Calculated properties

We ran PET-OMat-S (machine-learned potential) on Nb3Zn in Pm-3n and found that its formation energy per atom is 0.03 eV per atom. We ran r2SCAN on GaTi$_2$HfB in P4/mmm and found that its formation energy per atom is -0.45 eV per atom.